Calculated properties

* hafnium dioxide (HfO2) [Pca2_1], (H_i + N_O) complex, charge -1, spin 1/2, on the O site with 3 Hf at a mean 2.10 Å, about C1 symmetry, nucleus: O with 3 Hf at 2.02 to 2.18 Å, 3.59 Å from the atom with the most spin: DD-PBE0 on HSE06 geometries (remark: this charge is never the stable one; the electron may be partly the host's own) isotropic ¹⁷O hyperfine coupling a -22.8 MHz, axial ¹⁷O hyperfine coupling b (A∥ = a + 2b) -4.63 MHz, quadrupole coupling eQVzz/h of ¹⁷O 1.82 MHz, net spin on the atom (in its Voronoi cell) 0.071 electrons
* ordered Hf0.5Zr0.5O2 [Pc], (N_O + Mg_Hf) complex, polar orthorhombic phase, Hf and Zr in alternate (001) planes, charge +2, spin 1/2, on the O site with 2 Hf and 1 Zr at a mean 2.11 Å, about C1 symmetry, nucleus: O with 2 Hf at 2.12 to 2.21 Å and 2 Zr at 2.13 to 2.29 Å, 2.56 Å from the atom with the most spin: r2SCAN on HSE06 geometries (remark: in a test radical the isotropic part was over 25% off the all-electron value) isotropic ¹⁷O hyperfine coupling a -6.73 MHz, axial ¹⁷O hyperfine coupling b (A∥ = a + 2b) -3.13 MHz
* monoclinic zirconium oxide [P2_1/c], (V_O + Ti_Zr) complex, charge +1, spin 1/2, on the O site with 3 Zr at a mean 2.09 Å, about C1 symmetry, nucleus: O with 2 Zr at 2.00 to 2.12 Å and 1 Ti at 2.11 Å, 2.11 Å from the atom with the most spin: HSE06 isotropic ¹⁷O hyperfine coupling a 3.57 MHz, axial ¹⁷O hyperfine coupling b (A∥ = a + 2b) -2.12 MHz, net spin on the atom (in its Voronoi cell) 0.015 electrons, net s spin on the atom (in its PAW sphere) -0.001 electrons, net p spin on the atom (in its PAW sphere) -0.006 electrons
* α-aluminium oxide, (Zn_Al + Zn_Al) complex, charge -1, spin 1/2, about C1 symmetry, nucleus: O with 2 Al at 1.86 to 1.96 Å and 2 Zn at 1.96 to 2.08 Å, with the most spin: HSE06 (remark: HSE06, which gave the structure, may spread the hole too far) isotropic ¹⁷O hyperfine coupling a -33.0 MHz, axial ¹⁷O hyperfine coupling b (A∥ = a + 2b) -79.1 MHz, quadrupole coupling eQVzz/h of ¹⁷O -10.3 MHz, field-gradient asymmetry η 0.42, net spin on the atom (in its Voronoi cell) 0.479 electrons, net s spin on the atom (in its PAW sphere) 0.008 electrons
* rutile germanium oxide [P4_2/mnm], Tc_Ge, charge -1, spin 1, about D2h symmetry, nucleus: O with 3 Ge at 1.87 to 1.92 Å, 3.94 Å from the atom with the most spin, mean of 8 alike: PBEsol on HSE06 geometries isotropic ¹⁷O hyperfine coupling a -1.28 MHz, axial ¹⁷O hyperfine coupling b (A∥ = a + 2b) -0.30 MHz, quadrupole coupling eQVzz/h of ¹⁷O 7.73 MHz, net spin on the atom (in its Voronoi cell) 0.002 electrons
* rutile SnO2 [P42/mnm], Mo on Sn's site, charge 0, spin 1, about C2h symmetry, nucleus: O with 1 Mo at 2.01 Å and 2 Sn at 2.09 Å, 2.01 Å from the atom with the most spin, mean of 2 alike: DD-PBE0 on HSE06 geometries isotropic ¹⁷O hyperfine coupling a 3.82 MHz, axial ¹⁷O hyperfine coupling b (A∥ = a + 2b) 1.70 MHz, quadrupole coupling eQVzz/h of ¹⁷O 4.31 MHz, net spin on the atom (in its Voronoi cell) 0.019 electrons
* MgO [Fm-3m], Ag on Mg's site, charge +2, spin 1/2, about D4h symmetry, nucleus: O with 5 Mg at 2.11 to 2.13 Å and 1 Ag at 2.17 Å, 2.17 Å from the atom with the most spin, mean of 2 alike: DD-PBE0 on HSE06 geometries isotropic ¹⁷O hyperfine coupling a -58.5 MHz, axial ¹⁷O hyperfine coupling b (A∥ = a + 2b) -42.3 MHz, quadrupole coupling eQVzz/h of ¹⁷O -5.51 MHz, net spin on the atom (in its Voronoi cell) 0.249 electrons
* zincite (zinc monoxide), Ni_Zn, charge 0, spin 1, about Cs symmetry, nucleus: O with 4 Zn at 1.97 to 1.98 Å, 4.95 Å from the atom with the most spin: PBEsol on HSE06 geometries isotropic ¹⁷O hyperfine coupling a 3.42 MHz, axial ¹⁷O hyperfine coupling b (A∥ = a + 2b) -0.56 MHz, quadrupole coupling eQVzz/h of ¹⁷O -0.23 MHz, net spin on the atom (in its Voronoi cell) 0.004 electrons
* beta-gallia, (Cl_O + Be_Ga) complex, charge +1, spin 1/2, on the Ga site with 4 O at a mean 1.84 Å and the O site with 3 Ga at a mean 1.91 Å, about C1 symmetry, nucleus: O with 3 Ga at 1.88 to 2.03 Å, 2.31 Å from the atom with the most spin: DD-PBE0 on HSE06 geometries isotropic ¹⁷O hyperfine coupling a -68.3 MHz, axial ¹⁷O hyperfine coupling b (A∥ = a + 2b) -53.1 MHz, quadrupole coupling eQVzz/h of ¹⁷O -1.06 MHz, net spin on the atom (in its Voronoi cell) 0.317 electrons
* HfSiO4 [I41/amd], La on Hf's site, charge +1, spin 1, about C1 symmetry, nucleus: O with 1 Si at 1.65 Å and 1 Hf at 2.09 Å, with the most spin, mean of 2 alike: r2SCAN on HSE06 geometries (remark: the defect's images may have set the spin's place; in a test radical the isotropic part was over 25% off the all-electron value) isotropic ¹⁷O hyperfine coupling a -39.1 MHz, axial ¹⁷O hyperfine coupling b (A∥ = a + 2b) -40.7 MHz
* alpha-quartz SiO2 [P3221], Al on Si's site next to interstitial Na, charge +1, spin 1/2, about C1 symmetry, nucleus: O with 1 Si at 1.68 Å and 1 Al at 1.81 Å, with the most spin: r2SCAN on HSE06 geometries (remark: HSE06, which gave the structure, may spread the hole too far; in a test radical the isotropic part was over 25% off the all-electron value) isotropic ¹⁷O hyperfine coupling a -65.4 MHz, axial ¹⁷O hyperfine coupling b (A∥ = a + 2b) -84.0 MHz
* A-type lanthanum(III) oxide, Sc_La, charge -1, spin 1/2, about Cs symmetry, nucleus: O with 4 La at 2.32 to 2.43 Å, 2.34 Å from the atom with the most spin, mean of 2 alike: PBEsol on HSE06 geometries (remark: the cell is far too small for this state) isotropic ¹⁷O hyperfine coupling a 0.05 MHz, axial ¹⁷O hyperfine coupling b (A∥ = a + 2b) -2.77 MHz, quadrupole coupling eQVzz/h of ¹⁷O 0.79 MHz, net spin on the atom (in its Voronoi cell) 0.059 electrons